Calculated properties

Q: What does optB86b-vdW give for platinum telluride (Pt2Te3) in R-3, #148?
A: The net moment is 0.00 μB/atom.